Computed values

NiSnSb (F$\bar{4}$3m, #216) / r²SCAN / lattice constant a: 6.309 Å / density: 7.913 g/cm³ / mean distance to the nearest neighbour: 2.732 Å
Li3AgCl4 (R3m) / r²SCAN (remark: without LO-TO splitting) / highest zone-center phonon frequency: 419 cm-1
YZrIr$_2$Al (I$\bar{4}$m2, #119), -1.2% uniaxial strain along [001] / HSE / lowest optical phonon at the zone centre (negative if imaginary): 86.31 cm⁻¹
GaAl$_4$As$_5$ (I$\bar{4}$m2, #119) / GFN1-xTB (tight binding) / elastic Debye temperature: 309.0 K
Ir$_2$Pt (Immm, #71), on the lattice of Ir2Ni / SevenNet-l3i5 (machine-learned potential) / lowest optical phonon at the zone centre (negative if imaginary): 131.2 cm⁻¹
BaAl2SiSe6 (P1), +2.4% biaxial strain in the (010) plane, other dimensions held / HSE (remark: without LO-TO splitting) / highest zone-center phonon frequency: 443 cm-1
Li$_5$Pd (P$\bar{6}$2m, #189) / r²SCAN / density of states within about 0.2 eV of the Fermi level: 0.313 states/eV per atom
BaSrZr2O6 (I-42m) / AM05 / mean electronic relative permittivity: 4.792 / long-wavelength refractive index (mean over directions): 2.189 / birefringence (extraordinary less ordinary index): 0.027